[GGA-PBEsol] BaCaNb₂O₆ in P4/mmm, #123: Fermi-level density of states = 0.265 states/eV per atom
[DFT-LDA] HfNbN₂ in P3m1, #156, on the lattice of TiNbN2: Fermi-level density of states = 0.719 states/eV per atom, average Fermi velocity = 2.970 10⁵ m/s
[GGA-PBE] CoNiGeSi in P2₁, #4: Fermi-level density of states = 0.487 states/eV per atom
[GGA-PBE] HfVSi₂ in Cmmm, #65, on the lattice of TiVSi2: Fermi-level density of states = 0.448 states/eV per atom, average Fermi velocity = 4.251 10⁵ m/s
[PBE+D3(BJ)] TiSnSe₄ in P3̄m1, #164: Fermi-level density of states = 0.189 states/eV per atom
[DFT-LDA] WAsI in P6̄m2, #187: Fermi-level density of states = 0.914 states/eV per atom
[PW91] PtNiGe2 in Pmn21: Fermi-level density of states = 0.317 states/eV per atom
[GGA-PBEsol] CoNiSi in P63/mmc, on the lattice of PdNiSi: Fermi-level density of states = 0.711 states/eV per atom, spin polarisation near the Fermi level = -28.63 %, maximum site-projected spin moment = 0.357 Bohr magnetons
[optB88-vdW] CoPtPdZn in Pmm2: Fermi-level density of states = 0.962 states/eV per atom, average Fermi velocity = 2.536 10⁵ m/s, spin polarisation near the Fermi level = -72.81 %, maximum site-projected spin moment = 1.884 Bohr magnetons
[WC] InGaNAs in P3m1, #156, +3.6% uniaxial strain along [1-100]: Fermi-level density of states = 0.356 states/eV per atom
[r²SCAN] BaCaMn2O6 in P4/mmm (remark: not the ground state): Fermi-level density of states = 0.070 states/eV per atom, spin polarisation near the Fermi level = -12.93 %, maximum site-projected spin moment = 2.476 Bohr magnetons
[GGA-PBE] VWSb₂ in P3̄m1, #164 (remark: doubtful): Fermi-level density of states = 0.889 states/eV per atom
[DFT-LDA] niobium(III) nitride (NbN) in P6₃mc, #186: Fermi-level density of states = 0.293 states/eV per atom, average Fermi velocity = 3.146 10⁵ m/s
[DFT-LDA] Pd3Cd3Sb2 in Pm, +3% biaxial strain in the (010) plane, other dimensions held: Fermi-level density of states = 0.426 states/eV per atom, E_strained − E_unstrained = 22.11 meV atom⁻¹, average in-plane stress (σ_xx + σ_yy)/2 (tensile > 0) = 5.735 GPa
[GGA-PBE] Mg₆BSi₂ in P6̄2m, #189: Fermi-level density of states = 0.206 states/eV per atom, Hill shear modulus = 41.65 GPa, modulus of elasticity (Hill average) = 102.2 GPa, stiffness matrix element C11 = 130.4 GPa, stiffness matrix element C12 = 28.62 GPa, stiffness matrix element C13 = 37.58 GPa
[r²SCAN] HfTiN2 in P-3m1: Fermi-level density of states = 0.365 states/eV per atom, average Fermi velocity = 4.362 10⁵ m/s
[revPBE] C15 HfZn₂: Fermi-level density of states = 1.419 states/eV per atom, Hill shear modulus = 55.57 GPa, modulus of elasticity (Hill average) = 141.6 GPa, stiffness matrix element C11 = 176.6 GPa, stiffness matrix element C12 = 68.51 GPa, stiffness matrix element C44 = 56.62 GPa
[r²SCAN] molybdenum(VI) sulfide (MoS₃) in Pm3̄m, #221: Fermi-level density of states = 0.689 states/eV per atom, average Fermi velocity = 5.476 10⁵ m/s
[r²SCAN] Ti6BSi2 in P-62m: Fermi-level density of states = 0.526 states/eV per atom
[GGA-PBE] RbYCr2O6 in P4/mmm, -1.2% uniaxial strain along [100]: Fermi-level density of states = 0.352 states/eV per atom, spin polarisation near the Fermi level = 100 %, maximum site-projected spin moment = 1.604 Bohr magnetons, E_strained − E_unstrained = 0.978 meV atom⁻¹, σ (uniaxial, tension positive) = -2.343 GPa
[GGA-PBE] HfTaC₂ in R3̄m, #166: Fermi-level density of states = 0.282 states/eV per atom, average Fermi velocity = 8.046 10⁵ m/s
[DFT-LDA] cobalt ditelluride (CoTe₂) in P6₃/mmc, #194: Fermi-level density of states = 0.720 states/eV per atom
[GGA-PBEsol] SrHfBi2Sb4 in P4/mmm (remark: doubtful: the k-mesh, or the interpolation on it, may be too coarse): Fermi-level density of states = 0.722 states/eV per atom
[GGA-PBEsol] Cu in Fm-3m: Fermi-level density of states = 0.299 states/eV per atom, average Fermi velocity = 10.89 10⁵ m/s